According to DD-r2SCANH with spin-orbit coupling, VSbO5 in Cc has an energy by which the lowest direct gap exceeds the band gap with the DD-r2SCANH functional of 0.09 eV.
At the DD-r2SCANH with spin-orbit coupling level, Ga4AsP3 in Amm2 shows an energy by which the lowest direct gap exceeds the band gap with the DD-r2SCANH functional of 0.10 eV.
According to DD-r2SCANH, Cu3DyS3 in R-3 (remark: 4f levels left out) has an energy by which the lowest direct gap exceeds the band gap with the DD-r2SCANH functional of 0.33 eV.
At the DD-r2SCANH with spin-orbit coupling level, ZrS3 in P21/m shows an energy by which the lowest direct gap exceeds the band gap with the DD-r2SCANH functional of 0.09 eV.
At the DD-r2SCANH with spin-orbit coupling level, orthorhombic bismuth tantalate shows an energy by which the lowest direct gap exceeds the band gap with the DD-r2SCANH functional of 0.00 eV.
According to DD-r2SCANH with spin-orbit coupling, barium digermanate (BaGe2O5) in C2/c has an energy by which the lowest direct gap exceeds the band gap with the DD-r2SCANH functional of 0.00 eV.
At the DD-r2SCANH with spin-orbit coupling level, GeTe2O6 in P21/c shows an energy by which the lowest direct gap exceeds the band gap with the DD-r2SCANH functional of 0.06 eV.
According to DD-r2SCANH, calcium ferrite-type magnesium aluminum oxide in Pnma has an energy by which the lowest direct gap exceeds the band gap with the DD-r2SCANH functional of 0.00 eV.
According to DD-r2SCANH with spin-orbit coupling, AlCdAsSe in R3m has an energy by which the lowest direct gap exceeds the band gap with the DD-r2SCANH functional of 0.00 eV.
According to DD-r2SCANH with spin-orbit coupling, ZnK2Si2O6 in C2221 has an energy by which the lowest direct gap exceeds the band gap with the DD-r2SCANH functional of 0.00 eV.
At the DD-r2SCANH with spin-orbit coupling level, AlGa3N4 in Pm shows an energy by which the lowest direct gap exceeds the band gap with the DD-r2SCANH functional of 0.00 eV.
According to DD-r2SCANH with spin-orbit coupling, Mg2ZnS3 in Cc has an energy by which the lowest direct gap exceeds the band gap with the DD-r2SCANH functional of 0.00 eV.